First-principles data

Within a mean-field microkinetic model on rev-vdW-DF2 (worse than guessing on published processes), the CpRh(η4-C4H6)/H2 thermal ALD process for Rh on Rh(211) (doses: 10 Pa for 2 s then 100 Pa for 10 s, with 5 s purges) (remark: this model missed its lab check; every site acts as a step edge in the model; the precursor already loosens a ligand as it lands; the model has no sink for the precursor's carbon, so any that stays limits growth; no growth of Rh; that may be false, as this functional puts deposition too far uphill) is found to have a net areal density of Rh atoms added per cycle at 100 °C of 0.00 atoms/nm².